* NaTa0.25Sb0.75O3–AgNbO3 heterointerface, strained to GdScO3 (001): a dielectric-dependent hybrid with spin–orbit coupling ΔE_v (NaTa0.25Sb0.75O3 relative to AgNbO3) -1.30 eV, theoretical E_g(NaTa0.25Sb0.75O3) 3.91 eV, theoretical E_g(AgNbO3) 2.27 eV
* W(110) on top of polar orthorhombic hafnia-structured HfO2(110): r2SCAN+rVV10 interlayer distance at the interface 2.05 Å